Computed values

amorphous InGaZnO4 of low density (5.24 g/cm³), Zn atom (bonded to 4 O; 3.62 Å from the defect) at an O vacancy holding one H (charge +1; as H on metal; the missing O was bonded to 2 Ga and 1 Zn; nearest metals Ga at 1.8 Å, Zn at 2.0 Å, Ga at 2.7 Å, Zn at 3.1 Å and Zn at 3.6 Å)
functional: LAK on r²SCAN geometries
remark: such values missed their lab check; a learned potential made the glass
⁶⁷Zn NQCC (C_Q): 33.0 MHz